the reaction HCOOH* → COOH* + H* on Ru(0001) precovered with 5.9 CH3 per nm², 1.02 nm² cell by harmonic transition-state theory on r2SCAN+rVV10//rev-vdW-DF2 (remark: the same calculation in rev-vdW-DF2 missed its lab check on clean surfaces' barriers; any barrier to entering the layer is left out) → log10 of the reaction probability per collision from the gas (300 °C, if the layer doesn't block it) -0.1